Compound & Symmetry & Case & Functional & Remark & Result \\
\hline
gaseous Ti(OtBu) & - & name: (tert-butoxo)titanium & binary-encounter-Bethe (BEB) theory on G0W0 levels//ωB97X-D3(BJ) & not checked against measurements; a ground state's spin is unsure & total electron-impact ionization cross section at 8 eV 0.931 Å²; total electron-impact ionization cross section at 10 eV 1.88 Å²; total electron-impact ionization cross section at 12 eV 2.85 Å²; total electron-impact ionization cross section at 15 eV 4.78 Å²; total electron-impact ionization cross section at 20 eV 8.65 Å²; total electron-impact ionization cross section at 30 eV 13.9 Å² \\
the reaction HCHO* → HCO* + H* on Ru(0001) precovered with 11.8 O per nm² & - & 1.02 nm² cell & harmonic transition-state theory on optB88-vdW//rev-vdW-DF2 & the same calculation in rev-vdW-DF2 missed its lab check on clean surfaces' barriers; the barrier may be too high, as the path starts above the reactants' lowest state & log10 of the forward rate constant in s⁻¹ (200 °C) 7.3; log10 of the forward rate constant in s⁻¹ (300 °C) 8.4; log10 of the forward rate constant in s⁻¹ (400 °C) 9.2; log10 of the backward rate constant in s⁻¹ (300 °C, per site at unit coverages) 7.5 \\
MoC (molybdenum monocarbide) & P-6m2 & substitutional cadmium on the molybdenum site & optB86b-vdW on r2SCAN geometries & not checked against measurements & solution energy (against bulk Cd and bulk Mo) 5.34 eV \\
non-crystalline In–Ga–Zn oxide with [In]:[Ga]:[Zn] = 10:1:1 & - & O atom (bonded to 4 In; 3.76 Å from the defect) at interstitial H (charge -1; as a hydroxyl; nearest metals In at 2.5 Å, In at 2.7 Å, In at 2.8 Å, Ga at 2.8 Å and Ga at 2.9 Å) & HSE06 on r2SCAN geometries & such values missed their lab check; a learned potential made the glass; it may ionize in a larger cell; metals trap two of the electrons, and in HSE06 such forms are almost never as stable as charge +1 & quadrupole coupling C_Q of ¹⁷O -1.30 MHz \\
the reaction Zr(N(CH3)2)3(Cp)* → Zr(CH3NCH2)(N(CH3)2)2(Cp)* + H* on Al-terminated D023-ZrAl3(110) & - & - & r2SCAN+rVV10//rev-vdW-DF2 & the same calculation in rev-vdW-DF2 missed its lab check & activation barrier from the adsorbed reactant 0.76 eV; energy of the transition state relative to the gas-phase reactant -1.07 eV \\
1.56 at.% Be-substituted Si (Fd-3m, impurity density 7.7×10²⁰ cm⁻³) & - & periodic dopant array, charge state q = 0, cell fixed to the undoped r2SCAN lattice, local symmetry -43m & r²SCAN & not checked against measurements & mean nearest-neighbor distance of Be 2.243 Å; displacement of Be from the lattice site 0.00 Å; mean nearest-neighbor distance of the replaced atom in the undoped host 2.357 Å \\
alpha-quartz silica & P3$_2$21 & complex of the fluorine interstitial and substitutional hafnium on the silicon site, net spin moment: 1 μB for charge 0, 0 μB for charge -1, metastable defect configuration for charge -1 & HISS & such barriers missed their lab check, and real ones can be far lower & classical capture barrier from the configuration-coordinate curves (electron capture at charge 0) 1.87 eV; Marcus capture barrier (hole capture at charge -1) 0.05 eV \\
an O vacancy near the interface of amorphous SiO2 on β-Ga2O3(-201) & - & 2.9 Å into the β-Ga2O3 from interface 1, at a site bonded to 4 Ga & r²SCAN & one site in one model; the same calculation in HSE06 missed its lab check & effective correlation energy U (charge 0) 1.67 eV \\
MoN & Pnma & Cd on N's site, rich limits set by the pure elements or spontaneous vacancies, ignoring other compounds & PBEsol on r2SCAN geometries & not checked against measurements; the perfect host can distort, which makes this less sure & solution energy (Mo-rich, Cd from bulk Cd) 7.35 eV; solution energy (N-rich, Cd from bulk Cd) 8.42 eV \\
unsaturated bond on a Ga atom bonded to three N atoms, close to the interface of HfO$_2$ on GaN(0001) & - & 0.7 Å into the GaN from interface 1, the Ga face, (0001), of GaN against HfO2, total charge 0, reaction: Ga• + NH3 → Ga-NH2 + H & HSE06 & one path at one site in one model; the released atom ends up bonded, not free; the path may cross electronic states; an end point may not be fully relaxed; may include a change elsewhere in the stack; more than one step, with one saddle converged; the products have a lower arrangement; the end differs between HSE06 and r2SCAN; not checked against measurements & reverse barrier 1.13 eV \\
InGaZnO$_4$ (IGZO) & P2/m & complex of a vacant gallium site and substitutional aluminum on the gallium site, cation-ordered structure, total magnetic moment 0 μB for q = -1 and 1 μB for q = -2, metastable configuration at q = -1 & DD-r2SCAN & one charge is never the lowest (negative U); a lower electronic state was found; such barriers missed their lab check, and real ones can be far lower & classical capture barrier from the configuration-coordinate curves (hole capture at charge -2) 0.07 eV; Marcus capture barrier (hole capture at charge -2) 0.07 eV \\
Al(N(CH3)2)2(EtCp) adsorbed on Al-terminated NiAl(100) & - & - & detailed balance with unit sticking on r2SCAN+rVV10//rev-vdW-DF2 & the same calculation in rev-vdW-DF2 missed its lab check on binding energies; an adsorbate's ring lies on the surface, and has nearly left its metal; some starts fell apart, so it may be short-lived & log10 of the desorption rate constant in s⁻¹ (200 °C) -24.7; log10 of the desorption rate constant in s⁻¹ (300 °C) -16.4; log10 of the desorption rate constant in s⁻¹ (400 °C) -10.6 \\
clean Rh(111) surface & - & band of the Al-Cl stretch of Cl bonded to Al and Rh (one mode per cell) at the reacting site after the step AlCl3 → AlCl2* + Cl*, computational cell 1.0 nm² in area & GGA-PBEsol & such values missed their lab check in r2SCAN+rVV10; the product may have lower forms & harmonic wavenumber 360 cm-1 \\
post-reaction complex of the silylation ZrF$_4$ + SiH$_2$Cl$_2$ → Zr(SiHCl$_2$)F$_3$ + HF in the gas phase & - & multiplicity: singlet & ωB97X-D3(BJ) & - & Zr-F distance (bond that the reaction breaks) 2.32 Å; Zr-F Mayer bond order (bond that the reaction breaks) 0.25; H-Si distance (bond that the reaction breaks) 2.70 Å; H-Si Mayer bond order (bond that the reaction breaks) 0.00; Zr-Si distance (bond that the reaction forms) 2.77 Å; Zr-Si Mayer bond order (bond that the reaction forms) 0.78 \\
oxygen vacancy in amorphous In–Sc–O (In:Sc = 5:1) & - & Fermi energy at E$_C$, chemical potential set by ½O$_2$ & HSE06 (relaxed in HSE06) & a learned potential made the glass; not checked against measurements & standard deviation over sites of the formation energy (charge +2) 0.72 eV \\
AlAs (F-43m) with C on 6.25% of the As sites (1.4×10²¹ cm⁻³) & - & periodic array of neutral dopants, at the undoped r2SCAN lattice, no spin-orbit coupling & LAK on r2SCAN geometries & not checked against measurements & dopant scattering potential for holes (rms matrix element times cell volume, between states 0.78 Å⁻¹ apart and 0.18 eV from the band edge) 60 eV Å³ \\
amorphous In-Zn-O with In:Zn = 1:2 & - & O atom (bonded to 2 In and 2 Zn; 2.80 Å from the defect) at an O vacancy holding two H (charge +2; as one H on metal and a hydroxyl; the missing O was bonded to 2 In and 1 Zn; nearest metals Zn at 1.9 Å, In at 2.0 Å, In at 2.0 Å, In at 3.2 Å and Zn at 3.9 Å) & LAK on r2SCAN geometries & such values missed their lab check; a learned potential made the glass & quadrupole coupling C_Q of ¹⁷O 2.66 MHz \\
tetragonal zirconia & - & substitutional beryllium on the zirconium site & HSE06 & - & distance from the Be atom to its nearest neighbour, O (charge +2) 1.61 Å; displacement of the Be atom from the lattice site (charge +2) 0.70 Å \\
the gas-phase protolysis Rh(MeCp)(chd) + PH3 → Rh(PH2)(chd) + MeCpH & - & MeCpH: 1-methylcyclopentadiene, chd: 1,3-cyclohexadiene & ωB97X-D3(BJ) & - & reaction entropy at 298 K and 1 bar 50.4 J/(mol K); zero-point contribution to the reaction enthalpy 4.1 kJ/mol \\
gas-phase proton-transfer reaction WBr₅ + H₂O₂ → W(OOH)Br₄ + HBr & - & - & PW6B95-D3(BJ)//ωB97X-D3(BJ) & the same calculation in ωB97M-V missed its lab check on activation energies; strong spin-orbit coupling is left out & activation enthalpy at 298 K (from separated reactants, doublet path) 18.4 kJ/mol \\
MoO$_2$(C5H7O2)2 on the Mo(321) surface precovered with 5.4 Al per nm² & - & 1.67 nm² cell, acac: acetylacetonate & RPBE//rev-vdW-DF2 & the same calculation in rev-vdW-DF2 missed its lab check on clean surfaces & adsorption energy (negative if bound) -2.74 eV \\
HCOOH* decomposition to HCOO* and H* on the (111) face of iridium carrying 1.9 acetylacetonate groups per square nanometer & - & 1.61 nm² cell, acac: acetylacetonate & RPBE//rev-vdW-DF2 & not checked against measurements & reaction energy (each species adsorbed separately) -0.46 eV \\
non-crystalline In–Ga–Zn oxide with [In]:[Ga]:[Zn] = 2:1:1 & - & In atom (bonded to 6 O; 3.78 Å from the defect) at an O vacancy with one H 2.6 Å away (charge -1; as H on metal; the missing O was bonded to 3 In; the metals nearest to the vacant site are In at 1.7 Å, In at 1.8 Å, In at 2.3 Å, In at 3.1 Å and Ga at 3.4 Å) & r²SCAN & such values missed their lab check, which had only other elements; a learned potential made the glass; it may ionize in a larger cell; metals trap two of the electrons, and in HSE06 such forms are almost never as stable as charge +1 & quadrupole coupling C_Q of ¹¹⁵In 109 MHz; field-gradient asymmetry η 0.83 \\
TaB$_2$ (tantalum diboride) & P6/mmm & vacancy-mediated migration of titanium, substitutional on the Ta site, paired with V_Ta & r²SCAN & - & Bader charge of Ti (in the lowest state) 1.50 e; magnetic moment of Ti (in the lowest state) 0 μB; relaxation volume (in the lowest state) -6.1 Å³; shortest Ti-B distance (in the lowest state) 2.41 Å; shortest Ti-Ta distance (in the lowest state) 3.09 Å \\
Ge(111), with one H on each top Ge atom & - & etch step (*Ge)SiH2(OH) + HF(g) + H2O(g) → *GeH + H2O(g) + SiH2F(OH)(g) (HF breaking the last Si-Ge back bond, with H2O as the proton's relay), 1.25 nm² cell & transition-state theory on rev-vdW-DF2//r2SCAN+rVV10 & r2SCAN+rVV10 missed its lab check on barriers & log10 of the rate constant of crossing the barrier in s⁻¹ (from the adsorbed state, 25 °C) -4.9; log10 of the rate constant of crossing the barrier in s⁻¹ (from the adsorbed state, 250 °C) 1.5; log10 of the rate constant of crossing the barrier in s⁻¹ (from the adsorbed state, 600 °C) 4.8 \\
lanthanum interstitial in amorphous WSi$_2$ & - & inserted into the largest voids, then relaxed, average over sites & r²SCAN & a learned potential made the glass & Bader charge of La (at rest) 1.32 e; Bader volume of La (at rest) 19.2 Å³; magnetic moment of La (at rest) 0 μB; distance from La to its nearest atom (at rest) 2.84 Å \\
splitting of the silicon–hydrogen bond of SiH(SiH$_3$)F–H (a cluster mimicking silicon) by the F⁻ anion in water & - & extra explicit waters: 3, etchant: 1 M, mechanism: associative & LC-ωPBE-D3(BJ)/SMD//B3LYP-D4 & this method missed its lab check; no saddle was found, so a constrained structure stands in for it & Gibbs energy of the first transition state relative to the separated reactants (Si-F forms, 25 °C) 31.1 kJ/mol \\
gaseous TeH(NiPr2) & - & name: (diisopropylamido)hydridotellurium & binary-encounter-Bethe (BEB) theory on Hartree-Fock orbitals with an ωB97M-V threshold & not checked against measurements & total electron-impact ionization cross section at 70 eV 23.7 Å²; total electron-impact ionization cross section at 100 eV 22.8 Å²; total electron-impact ionization cross section at 200 eV 17.7 Å²; total electron-impact ionization cross section at 500 eV 10.2 Å²; total electron-impact ionization cross section at 1000 eV 6.15 Å² \\
(110) silicon with a SiO$_2$ overlayer & - & Si dangling bond (backed by three Si, a centre of the Pb family) near the interface, 0.9 Å into the Si from interface 1, total charge 0, reaction: Si• + H2S → Si-SH + H & RPBE & one path at one site in one model; the bonds that change differ from those named; the released atom ends up bonded, not free; the products have a lower arrangement; not checked against measurements & energy of the final state relative to the neutral dangling bond alone and H2S in the gas 1.27 eV \\
Cl at the Σ11 (113)[1-10] symmetric tilt grain boundary in fcc Ag & - & one solute atom per 0.70 nm² & r²SCAN & only its sign was checked against measurements & Rice-Wang change in the work of separation per solute atom (negative if embrittling) (solute left where the cleavage finds it) -1.65 eV; change in the work of separation per area (solute left where the cleavage finds it) -0.38 J/m² \\
h-boron nitride & - & vacant boron site, net magnetization 1 μB (q = 0), 2 μB (q = -1) & r²SCAN & may be a broken-symmetry spin state; such energies were too low in their lab check & vertical emission energy if radiative (electron capture at charge 0) 3.34 eV; vertical photoionization energy (electron release from charge -1) 4.12 eV; vertical emission energy if radiative (hole capture at charge -1) 0.66 eV; vertical photoionization energy (hole release from charge 0) 1.45 eV \\
the second transition state in the aqueous cleavage of the Ge-Ge bond of GeH2(OH)-GeH3 (a cluster model of germanium) by water (helped by NH3) & - & 3 further explicit waters, etchant at 1 mol/L, associative path; at this point: Ge-Ge breaks & ωB97M-V/SMD//B3LYP-D4 & - & Ge-Ge Wiberg bond order (bond to the leaving group) 0.24; intrinsic atomic orbital charge on the central Ge 1.09 e; intrinsic atomic orbital charge on the leaving Ge -0.34 e \\